According to LAK on r2SCAN geometries, an O atom (bonded to 3 In and 1 Ga; 3.48 Å from the defect) at an O vacancy with one H 2.8 Å away (charge -1; as H on metal; the missing O was bonded to 3 In and 1 Ga; the metals nearest to the vacant site are Ga at 1.4 Å, In at 2.0 Å, In at 2.5 Å, In at 3.6 Å and Ga at 3.9 Å) in amorphous In-Ga-Zn oxide (In:Ga:Zn = 3:1:1) (remark: such values missed their lab check; a learned potential made the glass; metals trap two of the electrons, and in HSE06 such forms are almost never as stable as charge +1) has a quadrupole coupling C_Q of ¹⁷O of 1.97 MHz.